At the DFT (PBEsol) level, amorphous-phase Ru36Al24C40 (from a melt-quench simulation) (remark: some light atoms bonded to each other; not fully relaxed; a learned potential made the glass) shows a smallest distance between two aluminum atoms of 2.52 Å, an Al–Ru distance of closest approach of 2.39 Å, an Al–C distance of closest approach of 1.91 Å, a smallest distance between two ruthenium atoms of 2.49 Å, a Ru–C distance of closest approach of 1.85 Å and a smallest distance between two carbon atoms of 1.32 Å. At the DFT (PBEsol) level, chemical (antisite) disorder in OsAl [Pm-3m, #221] (Bragg–Williams order parameter 0.75, with 1 for perfect order and 0 for complete disorder, initialized ferromagnetically) (remark: relaxed without spin) shows a closest Al···Al contact of 2.53 Å, a closest Al···Os contact of 2.46 Å and a closest Os···Os contact of 2.49 Å.